First-principles data

compound & space group & case & method & remark & result \\
\hline
amorphous SiO2 on β-Ga2O3(010) & - & O atom (bonded to 3 Ga at 1.83 to 1.93 Å; 5.3 Å into the β-Ga2O3 from the interface) in a stack & PBEsol ΔSCF on HSE06 geometries & atoms' shifts narrowly missed their lab check; one small model of the interface & core-level O 1s binding-energy shift (relative to the mean line inside the β-Ga2O3) 0.08 eV; initial-state part of the O 1s shift (relative to the mean line inside the β-Ga2O3) -0.05 eV; final-state (screening) part of the O 1s shift (relative to the mean line inside the β-Ga2O3) 0.13 eV \\
CoSi & P213 & free-standing (100) slab, 0.66 nm thick,, 12 atomic layers, both faces Co/Si-terminated and cut 0.87 Å above the next Co/Si layer, with 5.2 N atoms/nm² adsorbed in an ordered layer on the top face, 300 K, current along the more conductive in-plane <100> axis & RPBE on rescaled r²SCAN geometries & not checked against measurements; functionals differ widely on its moments; very sensitive to the Fermi level & ballistic conductance per width (Fermi level shifted by -0.2 eV) 1.84 G₀/nm; ballistic conductance per width (Fermi level shifted by -0.1 eV) 1.74 G₀/nm; ballistic conductance per width (Fermi level shifted by +0.1 eV) 3.12 G₀/nm; ballistic conductance per width (Fermi level shifted by +0.2 eV) 2.87 G₀/nm \\
bare Ru(0001) slab & - & tetrakis(dimethylamido)hafnium adsorbed, 1.01 nm² cell, gas at 10 Pa & transition-state theory on rev-vdW-DF2//r²SCAN+rVV10 & this method missed its lab check on desorption; crowded by its periodic images & log10 of the equilibrium fractional coverage by the intact molecule, ignoring reactions (250 °C) 0.0 \\
polar orthorhombic (space group No. 29) HfO2 with Si on 3.12% of cation sites and uncompensated V_O on 3.12% of the O sublattice & - & stress-free, one quasi-random Hf31SiO62 cell, single domain, axis 1 the long one and 3 along the polarization as counted from fluorite & r²SCAN+rVV10 & not checked against measurements & elastic constant C44 95 GPa; elastic constant C55 92 GPa; elastic constant C66 129 GPa \\
a-HfO2 surface, no adsorbates & - & top Hf atom (originally bonded to 5 O) carrying 2 acac (the surface has 2 H on its O atoms), 1.19 nm² cell & r²SCAN+rVV10 & a state may be metastable; crowded by its periodic images; one patch of a glass that a learned potential made & Bader charge of the Hf atom 2.77 e; total Bader charge of the ligands -1.45 e; outward displacement of the Hf atom 0.31 Å; length of the Hf atom's shortest bond to the surface 2.07 Å; number of the Hf atom's remaining bonds to the surface 5 \\
reaction H2O + GeF3(OSiH3) → SiH3(OH) + GeF3(OH) in aqueous solution & - & undissociated molecules at 1 mol/L in pure water, no explicit solvent & ωB97M-V/C-PCM//B3LYP-D4 & checked against only a few measurements & Gibbs energy of reaction at 25 °C -4.5 kJ/mol \\
amorphous InGaO_x (In/Ga = 3/1) & - & In atom (with a share of the trapped electrons; neighbours O at 2.05, 2.19, 2.28 and 2.57 Å; nearest metal Ga at 2.56 Å; 3.24 Å from the defect) at interstitial H (charge -1; as a hydroxyl; nearest metals In at 2.7 Å, In at 2.7 Å, In at 2.7 Å, Ga at 2.8 Å and In at 3.2 Å) & LAK ΔSCF on r²SCAN geometries & not checked against measurements; a learned potential made the glass; metals trap two of the electrons, and in HSE06 such forms are almost never as stable as charge +1; includes a lasting rearrangement of the glass; without the cell's charged background, about 0.2 eV higher per unit of positive charge & core-level In 3d binding-energy shift (relative to its element's mean in the defect-free film) -0.33 eV \\
CH3N(C)CH3* on Al/Ni-terminated NiAl(110) & - & - & rev-vdW-DF2 & - & shortest bond from adsorbate C to surface Ni 1.91 Å; shortest bond from adsorbate C to surface Al 2.32 Å; longest C-N bond length within the adsorbate 1.46 Å \\